When an O atom (bonded to H and C; donating an H bond to O) of intact adsorbed acetylacetone (enol) on fluorinated (001)-oriented m-HfO2 slab with 7.6 bridge-bonded F atoms per nm² (θ = 0.95 nm⁻²) is calculated with PBEsol ΔSCF on r2SCAN+rVV10 geometries (remark: not checked against measurements; one of several forms of this termination; the surface is metastable, as it has a lower form), the ΔBE of O 1s with respect to O bonded to H and C in isolated gas-phase acetylacetone is 0.83 eV.
When an O atom (neighbours Ga at 1.85 Å (which has 4 O), Ga at 1.92 Å (5 O), Ga at 2.09 Å (5 O); 3.06 Å from the defect) at an O vacancy holding one H (charge +1; as H on metal; the missing O was bonded to 1 In, 1 Ga and 1 Zn; nearest metals Ga at 1.9 Å, In at 2.2 Å, Zn at 2.2 Å, Ga at 3.4 Å and Ga at 3.6 Å) in amorphous In-Ga-Zn-O (In:Ga:Zn = 1:4:1) is calculated with LAK ΔSCF on r2SCAN geometries (remark: not checked against measurements; a learned potential made the glass; without the cell's charged background, about 0.2 eV higher per unit of positive charge), the O 1s BE shift vs. mean O BE of the defect-free film is 0.28 eV.